Calculated properties

Ta2Nb2Ru (I4/mmm) by r²SCAN => bare plasma frequency ω$_{pl}$ 5.61 eV, v$_F$,rms 6.10 ×10⁵ m/s, ρλ 10.2 ×10⁻¹⁶ Ω m², smallest principal plasma frequency 3.87 eV, largest principal plasma frequency 6.30 eV, ρλ product along the best axis 7.89 ×10⁻¹⁶ Ω m²
triclinic C$_8$H$_{10}$BrNO (P-1) by r2SCAN+rVV10 => electron DOS mass m$_{de}$ 3.0 mₑ, effective density of states at the conduction band edge at 300 K 1.3e+20 cm⁻³, energy difference between the first and second conduction bands 0.10 eV, hole effective mass m$_p$* 15 mₑ, m*$_{DOS}$,h 14 mₑ, effective density of states at the valence band edge at 300 K 1.3e+21 cm⁻³